At the hybrid DFT (HSE06) level, a neutral tin vacancy defect (VSn) in tetragonal Li2MnSnSe4 (space group I-4) (32-atom cell, chemical potentials of the pure elements) (remark: doubtful: it includes the strain energy of another functional's geometry) shows a defect formation enthalpy ΔH_f of 6.17 eV.

According to SG4, trigonal Sc3Pd2Ni(10-10) (space group P-3m1) (7.9 Å thick film) has an electron work function of 3.23 eV.

According to DFT-PBEsol, monoclinic TaAg2Pt2 (space group Cm) has a polycrystalline longitudinal elastic wave velocity v_l of 4.376 km s⁻¹, a polycrystalline transverse sound velocity of 2.217 km s⁻¹ and a θ_D^el of 294.4 K.

According to HISS, a (10-10) surface slab of Zr6VGa2 (thickness ≈ 13 Å, indices referred to the ordered cell, Al substituted for the outermost Ga) (remark: doubtful) has an electron work function of 3.75 eV.

According to MS0, orthorhombic Mg3Zn2(100) (space group Immm) (4.4 Å thick film) has an electron work function of 3.69 eV.

At the DFT (r2SCAN) level, the (100) surface of Mg2SSe (space group Pmmn) (9.4 Å film) shows a mean NN distance of 2.537 Å, a film thickness measured between the outermost atomic centers of 7.783 Å and a minimum nearest-neighbour distance of 2.450 Å.

At the DFT (r2SCAN) level, a neutral iridium vacancy defect (VIr) in tetragonal ZrTaIr2 (space group P4/mmm) (cell size N_atoms = 32) shows a DOS within ~0.4 eV of E_F of 0.671 states/eV per atom.

According to PET-OMAD-S (machine-learned potential), hexagonal V4ZnGeC2(11-20) (space group P-6m2) (5.9 Å thick film) has a surface energy per unit area of 2.70 J/m2.